Calculated properties

At the r²SCAN level, Li2MnSnSe4 (I-4) ((001) biaxial strain, ε = +1.5%) shows a volume of 25.8 Å³ per atom.
According to MACE-MPA-0 (machine-learned potential), IrIn2 (C2/m) (+4.5% biaxial strain in the (001) plane) has a ΔE vs. the undeformed cell of 24.02 meV atom⁻¹ and an average in-plane normal stress (+ tensile, − compressive) of 3.808 GPa.
At the GGA-PBEsol level, LaCrO4 (I41/a) shows a magnetization M of 0.17 μ_B/atom.
At the revTPSS level, BaAs2N (C2/m) (remark: doubtful: it includes the strain energy of another functional's geometry) shows a ΔEf of -0.27 eV/atom.
According to GGA-PBEsol, Mg2ZnCdPt2O8 (Imm2) (+0.5% [010] uniaxial strain) has a volume of 11.6 Å³ per atom.
At the r²SCAN+D3(BJ)-ATM level, MgCdHg2Se4 (Pm) shows an effective mass of electrons of 0.08 mₑ.
At the BEEF-vdW level, HgCd3O4 (Pmmm) (+3% [010] uniaxial strain) shows a ΔE vs. the undeformed cell of 3.199 meV atom⁻¹ and a σ_uniaxial (tensile > 0) of 2.426 GPa.
According to GGA-PBEsol, Rb4TeSe (P4/mmm) has a static relative permittivity of 6.1.